[r2SCAN] Y6In2O [Fm-3m, no. 225]: formation energy per atom = -1.0 eV per atom
[r2SCAN] Hf2CdN [Cmcm]: formation energy per atom = -1.0 eV per atom
[LDA] Mg4HgO5 [I4/m, no. 87]: formation energy per atom = -2.6 eV per atom
[HSE06] BaAuGa2Si [I4mm, no. 107]: formation energy per atom = -0.5 eV per atom
[rVV10] InSbCl6 [P312, no. 149]: formation energy per atom = -1.1 eV per atom
[SevenNet-0 (machine-learned potential)] NbRh3Al2 [P4/mmm, no. 123]: formation energy per atom = -0.9 eV per atom
[vdW-DF2] LaRuRhAs2 [I-4m2]: formation energy per atom = -0.7 eV per atom
[MS1] NaGaSiO4 [I-4, no. 82]: formation energy per atom = -2.4 eV per atom
[HSE06] Ti2TaNb3 [P3m1] (remark: doubtful: it includes the strain energy of another functional's geometry): formation energy per atom = 0.0 eV per atom
[r2SCAN] rhombohedral BiAlO3: formation energy per atom = -2.3 eV per atom
[HSE06] LaPdSb [F-43m, no. 216]: formation energy per atom = -1.4 eV per atom
[PBEsol] CoNi2Ga3 [P4/mmm]: formation energy per atom = -0.4 eV per atom
[PBEsol+D3] KBa2TlI6 [R3, no. 146] (remark: doubtful: it includes the strain energy of another functional's geometry): formation energy per atom = -1.9 eV per atom
[LAK] Tl2GeCl5Br [I4mm, no. 107] (remark: doubtful: it includes the strain energy of another functional's geometry): formation energy per atom = -1.2 eV per atom
[r2SCAN] VRh [Cmcm]: formation energy per atom = -0.4 eV per atom
[r2SCAN] Ag2Pd3Zn [P4/mmm]: formation energy per atom = -0.3 eV per atom